First-principles data

## isolated neutral Si–Sr diatomic system, lowest electronic state found, unrestricted calculation
scalar-relativistic r2SCAN results
N↑ − N↓ at 1.1 Å separation: 0.00
N↑ − N↓ at 1.2 Å separation: 0.00
N↑ − N↓ at 1.3 Å separation: 0.00
N↑ − N↓ at 1.4 Å separation: 0.00
N↑ − N↓ at 1.5 Å separation: 0.00
N↑ − N↓ at 1.6 Å separation: 0.00